At the harmonic transition-state theory on optB88-vdW//rev-vdW-DF2 level, the reaction MoCp(CO)2(NO)* → Mo(cyclo[CCHCHCHCH])(CO)2(NO)* + H* on Mo(110) precovered with 11.4 H per nm² (in-plane cell area 1.75 nm²) (remark: the same calculation in rev-vdW-DF2 missed its lab check on clean surfaces' barriers; an adsorbed state may be short-lived; the barrier may be too high, as the path starts above the reactants' lowest state; may be too fast, as any rise to the separated fragments isn't counted) shows a log₁₀ of the forward rate constant kf (s⁻¹) at 200 °C of -4.6, a log₁₀ of the forward rate constant kf (s⁻¹) at 300 °C of -1.5 and a log₁₀ of the forward rate constant kf (s⁻¹) at 400 °C of 0.8. According to harmonic transition-state theory on r²SCAN+rVV10//rev-vdW-DF2, breakdown of CNCO already adsorbed on ruthenium (10-15) into CN* and CO* (remark: the same calculation in rev-vdW-DF2 missed its lab check on barriers; no saddle was found on the path) has a log₁₀ of the forward rate constant kf (s⁻¹) at 200 °C of 13.0, a log₁₀ of the forward rate constant kf (s⁻¹) at 300 °C of 13.0, a log₁₀ of the forward rate constant kf (s⁻¹) at 400 °C of 13.1 and a log₁₀(k_−1/s⁻¹), reverse step, per site with θ = 1 for each reacting adsorbate, T = 300 °C of -2.1. At the harmonic transition-state theory on rev-vdW-DF2 level, the reaction RhCl(PF3)* → RhCl* + PF3* on Rh(111) precovered with 2.0 CN per nm² (1.01 nm² cell) (remark: this method missed its lab check on clean surfaces' barriers; the barrier may be too high, as the path starts above the reactants' lowest state) shows a log₁₀ of the forward rate constant kf (s⁻¹) at 200 °C of 0.1, a log₁₀ of the forward rate constant kf (s⁻¹) at 300 °C of 2.4, a log₁₀ of the forward rate constant kf (s⁻¹) at 400 °C of 4.0 and a log₁₀(k_−1/s⁻¹), reverse step, per site with θ = 1 for each reacting adsorbate, T = 300 °C of -1.6. According to harmonic transition-state theory on rev-vdW-DF2, the reaction C2H6* → C2H5* + H* on Ir(211) (remark: this method missed its lab check on barriers) has a log₁₀ of the forward rate constant kf (s⁻¹) at 200 °C of 10.7, a log₁₀ of the forward rate constant kf (s⁻¹) at 300 °C of 11.0, a log₁₀ of the forward rate constant kf (s⁻¹) at 400 °C of 11.2, a log₁₀(k_−1/s⁻¹), reverse step, per site with θ = 1 for each reacting adsorbate, T = 300 °C of 4.0 and a reactive sticking coefficient at 300 °C (log10) of -0.5. At the harmonic transition-state theory on r²SCAN+rVV10//rev-vdW-DF2 level, the decomposition of the SiCl adsorbate to Cl and Si adatoms on silicon-terminated tetragonal MoSi2(112) (remark: the same calculation in rev-vdW-DF2 missed its lab check on barriers; the surface itself rearranges; the saddle has no imaginary mode on a rigid slab; the saddle is mainly another motion than the bond's breaking) shows a log₁₀ of the forward rate constant kf (s⁻¹) at 200 °C of 7.2, a log₁₀ of the forward rate constant kf (s⁻¹) at 300 °C of 8.1 and a log₁₀ of the forward rate constant kf (s⁻¹) at 400 °C of 8.8. According to harmonic transition-state theory on optB88-vdW//rev-vdW-DF2, the step TaCl2* + H* → TaCl* + HCl* on TaSi2(10-12) with Si termination (remark: the same calculation in rev-vdW-DF2 missed its lab check on barriers) has a 200 °C forward rate constant per site at unit coverages, log10(k/s⁻¹) of -2.5, a 300 °C forward rate constant per site at unit coverages, log10(k/s⁻¹) of 0.3, a 400 °C forward rate constant per site at unit coverages, log10(k/s⁻¹) of 2.3 and a log₁₀(k_−1/s⁻¹), reverse step, per site with θ = 1 for each reacting adsorbate, T = 300 °C of 10.3.